Calculated properties

TiZr2CN2 (space group P3m1, No. 156), Ta(Zr) center (next to 3 C and 3 N), substitution level 1/8 / TM (remark: doubtful: it includes the strain energy of another functional's geometry) / substitution energy: 1.0 eV